Calculated properties

Crystal  Space group  Method  net magnetization [Bohr magnetons per atom]
TiNb4Al  P4/mmm  LDA  0.00